Crystal; Case; Method; Quadrupole coupling eQVzz/h of ⁶⁹Ga [MHz]; Net spin on the atom (in its Voronoi cell) [electrons]
gallium(III) nitride (GaN); Mn(Ga)-O(N) associate, charge 0, spin 5/2, about Cs symmetry, nucleus: Ga with 4 N at 1.90 to 1.96 Å, 3.19 Å from the atom with the most spin, mean of 2 alike; DD-PBE0 on HSE06 geometries; -11.2; 0.011